Calculated properties

DFT (r2SCAN) run on amorphous form of InGaZnO4, O atom (bonded to 2 In and 1 Ga; 2.85 Å from the defect) at an O vacancy holding two H (charge +2; as one H on metal and a hydroxyl; the missing O was bonded to 1 In, 1 Ga and 1 Zn; nearest metals Ga at 1.8 Å, In at 2.4 Å, Zn at 2.5 Å, Zn at 3.0 Å and Ga at 3.6 Å) (remark: such values missed their lab check; a learned potential made the glass) finished: quadrupole coupling C_Q of ¹⁷O = 4.49 MHz, field-gradient asymmetry η = 0.17